With r2SCAN, we obtain for CoKS3Zr (P2_1/m) an electron mass (along b) of 0.37 m_e, an electron mass (at 14° from the normal to the bc plane) of 0.95 m_e and an electron mass (at 14° from c) of 2.8 m_e. With r2SCAN, we obtain for Na(C2H5O2N)(NO3) (Cc) an electron mass (along b) of 3.3 m_e, an electron mass (at 15° from c) of 4.3 m_e and an electron mass (at 15° from the normal to the bc plane) of 17 m_e. With r2SCAN+U, we obtain for AgBiCoF6 (P-31c) an electron mass (in the ab plane) of 1.2 m_e and an electron mass (along c) of 1.7 m_e. With r2SCAN, we obtain for Al4Ca3O10Zn (Pca2_1) an electron mass (along a) of 0.46 m_e, an electron mass (along b) of 0.46 m_e and an electron mass (along c) of 0.47 m_e. With r2SCAN, we obtain for Cl2EuH2Sr (P4mm) an electron mass (in the ab plane) of 0.52 m_e and an electron mass (along c) of 0.94 m_e. Calculations on C12H10O2 (P-1) with r2SCAN+rVV10 yield an electron mass (at 17° from [111]) of 1.9 m_e, an electron mass (at 15° from a) of 2.8 m_e and an electron mass (at 26° from [110]) of 10 m_e. With r2SCAN+rVV10, we obtain for AgPSe3 (C2/m) an electron mass (at 11° from the normal to the bc plane) of 0.47 m_e, an electron mass (along b) of 0.77 m_e and an electron mass (at 11° from c) of 2.0 m_e. Calculations on Ca2MnO6Ta (P-1) with r2SCAN+U yield an electron mass (along c) of 0.50 m_e and an electron mass (along [1−10]) of 2.6 m_e. With r2SCAN+U, we obtain for LaNiO6RuSr (Pc) an electron mass (at 5° from c) of 3.6 m_e and an electron mass (at 5° from the normal to the bc plane) of 3.9 m_e. With r2SCAN+U, we obtain for NiO2Se (P1) an electron mass (at 7° from [101]) of 3.7 m_e, an electron mass (at 21° from the normal to the ac plane) of 6.7 m_e and an electron mass (at 28° from [10−1]) of 15 m_e. Calculations on Bi2CrSe4Cl (C2/m) with r2SCAN+rVV10 yield an electron mass (along b) of 1.0 m_e, an electron mass (at 11° from a) of 1.1 m_e and an electron mass (at 11° from the normal to the ab plane) of 1.8 m_e. With r2SCAN, we obtain for In2O7Te2 (C2/c) an electron mass (at 3° from c) of 1.1 m_e, an electron mass (at 3° from the normal to the bc plane) of 1.3 m_e and an electron mass (along b) of 1.7 m_e. With r2SCAN+rVV10, we obtain for Ba2BeSb2 (Ibam) an electron mass (along c) of 0.20 m_e, an electron mass (along b) of 0.89 m_e and an electron mass (along a) of 1.1 m_e. Calculations on BaHInSi (P3m1) with r2SCAN yield an electron mass (in the ab plane) of 0.25 m_e and an electron mass (along c) of 0.62 m_e. With r2SCAN+rVV10, we obtain for Bi2O3 (Pbcn) an electron mass (along c) of 0.59 m_e, an electron mass (along b) of 0.91 m_e and an electron mass (along a) of 1.9 m_e. With r2SCAN, we obtain for BiF6Sc (R-3) an electron mass (in the ab plane) of 1.1 m_e and an electron mass (along c) of 1.1 m_e. Calculations on S3SiSn (P2_1/c) with r2SCAN+rVV10 yield an electron mass (along b) of 0.51 m_e, an electron mass (at 13° from [101]) of 0.88 m_e and an electron mass (at 8° from [10−1]) of 2.5 m_e. With r2SCAN+rVV10, we obtain for Br4ClLiPb2 (C2/m) an electron mass (at 14° from c) of 0.54 m_e and an electron mass (across that direction) of 0.33 m_e. Calculations on O12Sc2W3 (Pbcn) with r2SCAN yield an electron mass (along b) of 1.1 m_e, an electron mass (along c) of 1.1 m_e and an electron mass (along a) of 16 m_e. With r2SCAN, we obtain for GeO2SSr (Cmcm) an electron mass (along c) of 0.32 m_e, an electron mass (along b) of 0.44 m_e and an electron mass (along a) of 0.64 m_e. With r2SCAN, we obtain for MgN4W2Zn (P-3m1) an electron mass (in the ab plane) of 0.63 m_e and an electron mass (along c) of 0.52 m_e. Calculations on K2PbTe4U (P2/m) with r2SCAN+rVV10 yield an electron mass (along b) of 2.6 m_e and an electron mass (at 3° from [10−1]) of 24 m_e. Calculations on Cs5F6K (C2/m) with r2SCAN yield an electron mass (at 8° from the normal to the bc plane) of 0.44 m_e, an electron mass (along b) of 0.45 m_e and an electron mass (at 8° from c) of 0.46 m_e. With r2SCAN+rVV10, we obtain for F6Hg3Se2Ta (C2/m) an electron mass (along b) of 0.86 m_e, an electron mass (at 12° from a) of 1.9 m_e and an electron mass (at 12° from the normal to the ab plane) of 3.2 m_e. With r2SCAN, we obtain for Li3NpV2S6 (C2/m) an electron mass (at 7° from the normal to the bc plane) of 18 m_e, an electron mass (at 7° from c) of 30 m_e and an electron mass (along b) of 36 m_e. With r2SCAN+rVV10, we obtain for BrY (R-3m) an electron mass (in the ab plane) of 3.3 m_e and an electron mass (along c) of 7.1 m_e. Calculations on C10H10Cl2HgN6O2 (P-1) with r2SCAN+rVV10 yield an electron mass (at 17° from [1−10]) of 6.8 m_e, an electron mass (at 16° from [110]) of 11 m_e and an electron mass (at 10° from the normal to the ab plane) of 18 m_e. Calculations on Ag3CsP2Rb2 (R-3m) with r2SCAN+rVV10 yield an electron mass (in the ab plane) of 0.30 m_e and an electron mass (along c) of 0.56 m_e. Calculations on Ba3PbHf2O9 (P-3m1) with r2SCAN yield an electron mass (in the ab plane) of 1.0 m_e and an electron mass (along c) of 1.0 m_e. Calculations on BiCaO12P3Ti (R3c) with r2SCAN yield an electron mass (along c) of 44 m_e. With r2SCAN+rVV10, we obtain for ClFSn (Pnma) an electron mass (along a) of 0.51 m_e, an electron mass (along b) of 0.52 m_e and an electron mass (along c) of 0.87 m_e. With r2SCAN+rVV10, we obtain for C12H13N3O4S (P-1) an electron mass (at 3° from b) of 3.3 m_e and an electron mass (at 7° from the normal to the bc plane) of 15 m_e.